Computed values

- CsRb2Ir3S6 (Cm): GW (G0W0 from r2SCAN) calculated band gap 2.16 eV
- MoAl (Pmma): HSE calculated band gap 0.00 eV
- magnesium tantalate (C2/m): r²SCAN (remark: without LO-TO splitting) highest phonon wavenumber at q = 0 (without LO–TO splitting) 873 cm⁻¹
- β-strontium cyanamide: PET-OMAD-S (machine-learned potential) Hill shear modulus 14.19 GPa, Young's modulus (Voigt–Reuss–Hill average) 39.45 GPa, elastic stiffness constant C11 83.81 GPa, elastic stiffness constant C12 34.12 GPa, elastic stiffness constant C13 46.65 GPa, elastic stiffness constant C33 139.9 GPa
- B2 ScRu (Pm-3m): MACE-MPA-0 (machine-learned potential) Γ-point frequency of the computational cell's topmost phonon branch 223.0 cm⁻¹
- CoPt (Pmma): GGA-PBEsol frequency of the lowest Γ-point optical mode (negative values denote imaginary frequencies) 73.35 cm⁻¹
- GaPS2Se2 (C2), with the lattice vectors of InPS2Se2: r²SCAN mean NN distance 2.164 Å, average nearest-neighbor distance at the 4-coordinate Ga site 2.384 Å
- YVSe4 (I41/amd): LDA V/N 26.0 Å3/atom
- Mg2Ti2Pd (I4/mmm): OFR2 formation enthalpy -0.10 eV/atom
- MgHg3SeTe3 (R3m): LDA frequency of the lowest Γ-point optical mode (negative values denote imaginary frequencies) 16.36 cm⁻¹
- Si2Se3 (R-3m): HSE mean density of states in a window of roughly ±0.2 eV centred on EF 0.256 states/eV per atom
- ordered Zn0.25Hg0.75Te (R3m): r2SCAN+D4 formation enthalpy -0.26 eV/atom